First-principles data

| Formula | Space group | Functional | Result |
|---|---|---|---|
| Cu2MgSnSe4 | I-42m | r2SCAN | n-type DOS effective mass 0.070 m0; effective density of states at the conduction band edge at room temperature 4.6e+17 cm^-3; energy separation to the next conduction band 1.70 eV; effective hole mass 0.77 m0; effective hole mass for density of states calculations 1.8 m0; N<sub>v</sub> at room temperature 6e+19 cm^-3 |
| PdGeTeS<sub>2</sub> | C2/m, monoclinic | r2SCAN+rVV10 | energy above the ground-state hull 79 meV per atom; atomization energy per atom 3.76 eV per atom; ρ 5.08 g/cc; ΔE<sub>f</sub> with SOC -0.325 eV per atom |
| C<sub>12</sub>H<sub>10</sub>CuN<sub>2</sub>O<sub>8</sub> | P-1, triclinic | HSE06 | largest magnitude of the magnetisation integrated over one Cu-centred atomic sphere 0.75 μ_B |
| Ti<sub>3</sub>Pt<sub>2</sub>Zn<sub>2</sub> | Cmmm, orthorhombic | r2SCAN | cell volume per atom 15.1 Å^3/atom |
| MnRh<sub>4</sub>Ga<sub>5</sub> | P4/mmm, tetragonal | r2SCAN | Im ε<sub>inter</sub> at ħω = 0.5 eV 47; Im ε<sub>inter</sub> at ħω = 0.75 eV 44; Im ε<sub>inter</sub> at ħω = 1 eV 35; Im ε<sub>inter</sub> at ħω = 1.25 eV 26; Im ε<sub>inter</sub> at ħω = 1.5 eV 21; Im ε<sub>inter</sub> at ħω = 2 eV 15 |
| YMg2Co9 | R-3m | r2SCAN | avg. Bader charge (Y) 1.66 e; avg. Bader charge (Mg) 1.57 e; avg. Bader charge (Co) -0.53 e |
| Mg<sub>2</sub>Pd<sub>3</sub>Sn<sub>2</sub> | R3m, rhombohedral | r2SCAN | R at λ = 450 nm 26 %; R at λ = 550 nm 63 %; R at λ = 633 nm 75 %; R at λ = 650 nm 76 % |
| Co<sub>3</sub>(PO<sub>4</sub>)<sub>2</sub>·H<sub>2</sub>O | P2<sub>1</sub>/c, monoclinic | r2SCAN+U shifted to the HSE06 gap | absorption threshold for vertical transitions at α = 1 μm⁻¹ 4.72 eV; calculated absorption onset relative to the band gap 0.17 eV; absorption threshold for vertical transitions at α = 10 μm⁻¹ 6.16 eV; α at 589 nm (direct transitions only) 0.00 per μm; η<sub>max</sub> of an ideal 0.5 μm thick solar cell (direct transitions only) 0.0 % |
| EuAg<sub>2</sub>Zn<sub>3</sub> | P6/mmm, hexagonal | r2SCAN | per-atom electron population of the occupied Zn(3d) states 10; occupied Zn 3d band center relative to the Fermi level -7.52 eV |
| Pd(NH<sub>3</sub>)<sub>2</sub>(NO<sub>2</sub>)<sub>2</sub> | P-1, triclinic | r2SCAN+rVV10 | per-atom electron population of the occupied H(1s) states 0.5; VBM-referenced center of mass of the occupied H 1s partial DOS -6.94 eV |
| Cs<sub>3</sub>KAu<sub>2</sub>O | Immm, orthorhombic | HSE06 | calculated direct gap E<sub>g</sub>^dir 1.44 eV; calculated band gap including spin-orbit coupling 1.20 eV; calculated lowest direct energy gap with spin–orbit effects 1.38 eV |
| HfNiGe2 | P4/nmm | r2SCAN | volume-specific absorption cross-section σ<sub>abs</sub>/V of a small sphere in H₂O (400–700 nm) 16 μm²/μm³; volume-specific absorption cross-section σ<sub>abs</sub>/V of a small sphere in H₂O (700–1350 nm) 4.3 μm²/μm³ |